Calculated properties

Crystal, Space group, Case, Method, Remark, "min eig(Pij), elastic dipole tensor, q = -1, EF − E_VBM = 0 (positive for expansion) [eV]", "Intermediate principal value of the elastic dipole tensor (positive = expansive) for charge state -1, Fermi level at the VBM [eV]", "P_max(q = -1, EF = E_VBM), largest eigenvalue of the elastic dipole tensor (positive = expansion) [eV]"
4H-SiC, P63mc, "Cl on C's site next to a vacancy of Si, in its lowest form at each charge", DD-r2SCAN, not checked against measurements, 4.6, 13.6, 16.7